DFT results

## H at the coincidence interface between Ru(0001) and bcc Ta(110), A = 0.76 nm² per solute, coincidence lattice of 6:5 surface meshes, azimuthal rotation 19.5°, Ta strained by 0.2% and -1.8%
DFT (PBEsol) results
remark: not checked against measurements; an idealized interface, with no sites tried inside the Ta
E$_{seg}$ at the most stable segregation site, relative to an interstitial site in bulk Ru (negative if bound): -0.52 eV

## hcp Ru (10$\bar{1}$1)[1$\bar{2}$10] symmetric tilt grain boundary containing O, solute on the roomiest Ru site, 0.66 nm² of boundary per solute atom
DFT (r2SCAN) results
remark: this method missed its lab check; the solute relaxes over 1 Å off that site
solute binding energy relative to an interstitial site in bulk Ru, negative if bound: 0.24 eV

## N at the coincidence interface of Ru(0001) with N-terminated WC-type TaN(0001), 1 solute per 1.01 nm², 16:13 surface unit cell match, twist angle 13.9°, TaN strain 2.2% and 2.2%
DFT (PBEsol) results
remark: not checked against measurements; an idealized interface, with no sites tried inside the TaN
E$_{seg}$ at the most stable segregation site, relative to an interstitial site in bulk Ru (negative if bound): -0.58 eV

## H at the coincidence-site interface joining Ru(0001) to TiN(001), 1 solute per 1.01 nm², 16:11 surface unit cell match, twist angle 4.3°, TiN strain 3.1% and -0.2%
DFT (r2SCAN) results
remark: not checked against measurements; an idealized interface, with no sites tried inside the TiN
E$_{seg}$ at the most stable segregation site, relative to an interstitial site in bulk Ru (negative if bound): -0.14 eV

## C at the Ru(0001)/Si-terminated 3C-SiC(111) coincidence interface, 1 solute per 0.76 nm², 4:3 surface unit cell match, twist angle 30°, SiC strain 1.4% and 1.4%
DFT (PBEsol) results
remark: not checked against measurements; an idealized interface, with no sites tried inside the SiC
E$_{seg}$ at the most stable segregation site, relative to an interstitial site in bulk Ru (negative if bound): -0.60 eV

## C impurity at the Ru(0001)/Ti(0001) CSL interface, A = 1.01 nm² per solute, coincidence lattice of 16:13 surface meshes, azimuthal rotation 13.9°, Ti strained by 2.2% and 2.2%
RPBE results
remark: not checked against measurements; an idealized interface, with no sites tried inside the Ti; a lower, rearranged form isn't counted
E$_{seg}$ at the most stable segregation site, relative to an interstitial site in bulk Ru (negative if bound): -1.88 eV